Simulation summary

Crystal; System; Method; Remark; Result
single interstitial Ru atom in a-HfO2; energetically preferred site of each cell, arithmetic mean over cells; r²SCAN+rVV10 on r²SCAN geometries; "not checked against measurements; a learned potential made the glass"; "trap level E_t − E_v (+4/+3) 1.12 eV; trap level E_t − E_v (+3/+2) 1.56 eV; trap level E_t − E_v (+2/+1) 2.39 eV; trap level E_t − E_v (+1/0) 2.42 eV; trap level E_t − E_v (0/-1) 3.66 eV"
interstitial F in a non-crystalline In-Ga-Zn mixed oxide (In:Ga:Zn = 4:2:3 by moles of metal); site of a twofold-coordinated fluoride anion at charge -1, F–Ga and F–In distances of 2.14 and 2.16 Å respectively, Fermi energy at the conduction band edge, with respect to ½F2; r2SCAN; "a learned potential made the glass; not checked against measurements; one site in one model"; formation energy in charge state -1 -3.53 eV
amorphous In2O3; "In atom (bonded to 5 O; to 6 O without the defect; 2.55 Å from the defect) at an O vacancy (charge +2; the missing O was bonded to 4 In; nearest metals In at 2.0 Å, In at 2.4 Å, In at 2.5 Å, In at 2.7 Å and In at 3.2 Å)"; r2SCAN; "not checked against measurements; a learned potential made the glass; includes a lasting rearrangement of the glass; without the cell's charged background, about 0.2 eV higher per unit of positive charge; with the core hole its sign may differ"; "initial-state In 1s core-level shift (CLS) from the mean In binding energy in the defect-free film -0.02 eV; ΔE_B(In 1s, initial state) with respect to the same site in the defect-free cell -0.02 eV"
gas-phase reaction Al(allyl)Me2 → AlMe2 + allyl; -; a collision-limit estimate on ωB97M-V//PBE0-D3(BJ); not checked against measurements; "log10 of the upper limit to the high-pressure-limit rate constant (s⁻¹) at 200 °C -14.0; log10 of the upper limit to the high-pressure-limit rate constant (s⁻¹) at 300 °C -8.3; log10 of the upper limit to the high-pressure-limit rate constant (s⁻¹) at 400 °C -4.3"